First-principles data

A Bi substitutional on Te (site 3 of 3) in a sheet of ordered Sb2S0.5Te2.5 (1 in 10) was studied in DFT-PBEsol (remark: doubtful), where its work function equals 4.8 eV. Within PET-MAD-S 1.6 (machine-learned potential), a neutral H interstitial in RuLaGe in #129 (24-atom cell, from the pure elements) is found to have a defect formation energy of -0.7 eV. Within hybrid DFT (HSE06), neutral Ga on the Al site in AlGa2ScN4 in #38 (32-atom cell, from the pure elements) (remark: doubtful: it includes the strain energy of another functional's geometry) is found to have a defect formation energy of 1.7 eV. CuPt6Co5 in #65 was studied in DFT-PBEsol, where its energy of formation equals -0.1 eV per atom. palladium trifluoride in #167 was studied in DFT (LDA), where its density of states within about 0.4 eV of the Fermi level equals 0.568 states/eV per atom. Sn2RbKS3 in #166 was studied in DFT-PBEsol, where its mean electron mass equals 0.24 electron masses. Within GW (G₀W₀@r2SCAN), neutral Zn on the Cd site (site 1 of 2) in Zn3Cd2MgS6 in #8 (36-atom cell) is found to have a theoretical widest gap near the Fermi level of 3.088 eV and a theoretical gap between filled and empty levels of 3.088 eV. A vanadium substitutional on Ti in ε-dititanium nitride in #136 (6.25% V) was studied in HSE12, where its density of states within about 0.4 eV of the Fermi level equals 0.307 states/eV per atom. The (101) surface plane of Au5Co in #123 (11.1 Å film) was studied in hybrid DFT (HSE06) (remark: doubtful: the cells may be in different spin or electronic states, so their differences needn't come from the stated change), where its density of states within about 0.2 eV of the Fermi level equals 0.274 states/eV per atom, its spin polarisation near the Fermi level equals -4.19 % and its largest spin moment on one atom equals 2.385 μB. Zn substituting for As in KNa2AsI6 in R3 (1 in 4) was studied in N12, where its theoretical widest gap near the Fermi level equals 2.434 eV and its theoretical gap between filled and empty levels equals 0.000 eV. Within DFT (r2SCAN), CdAg2GeSe2Te2 in #42 is found to have a bulk modulus of 47 GPa. ZrHfS3Se in #12 was studied in HSEsol, where its theoretical band gap equals 1.4 eV. ordered Ge0.4Si0.6 in #15 was studied in hybrid DFT (HSE06), where its energy of formation equals 0.0 eV per atom. The (010) surface of BaAgBiSe3 in P21/m (6.4 Å film) was studied in HISS, where its theoretical smallest direct gap equals 1.880 eV. Within hybrid DFT (HSE06), a Li substitutional on Cu in stannite SnHgCu2Te4 (10% Li) is found to have a theoretical widest gap near the Fermi level of 0.536 eV and a theoretical gap between filled and empty levels of 0.536 eV. Within DFT (LDA), Tl2BeGeTe4 in #121 is found to have a mean electron mass of 0.51 electron masses. The (10-10) surface plane of ZrTl2F6 in #164 (21.0 Å film) was studied in hybrid DFT (HSE06), where its theoretical smallest direct gap equals 6.440 eV. Zn12Sb5As3O24 in P1 was studied in DFT-PBEsol, where its longitudinal speed of sound in a polycrystal equals 2.966 km/s, its transverse speed of sound in a polycrystal equals 1.755 km/s and its elastic Debye temperature equals 230.2 K. A neutral Y vacancy in a sheet of InYI6 (32-atom cell) was studied in HSE12s, where its electron affinity equals 5.5 eV. Co4FeNi3 in P-6m2 was studied in DFT-PBEsol, where its density equals 9.312 g/cm³, its mean distance to the nearest neighbour equals 2.440 Å, its lattice constant a equals 4.910 Å, its lattice constant c equals 3.994 Å, its mean distance from Ni to its 12 nearest neighbours equals 2.451 Å and its mean distance from Fe to its 12 nearest neighbours equals 2.456 Å. The (11-20) surface plane of GaCu4Pt in #164 (4.1 Å film) was studied in optB88-vdW (remark: doubtful: the k-mesh, or the interpolation on it, may be too coarse), where its density of states within about 0.2 eV of the Fermi level equals 0.477 states/eV per atom. The (11-20) surface of Ir2CoAl in P3m1 (4.1 Å film) was studied in hybrid DFT (HSE06), where its theoretical band gap equals 0.0 eV. PdSe6Cl2 in #14 was studied in HSE06+D3(BJ), where its theoretical widest gap near the Fermi level equals 1.952 eV and its theoretical gap between filled and empty levels equals 1.952 eV. The (100) surface plane of AlCuPt2 in #139 (8.0 Å film) was studied in hybrid DFT (HSE06), where its density of states within about 0.2 eV of the Fermi level equals 0.319 states/eV per atom.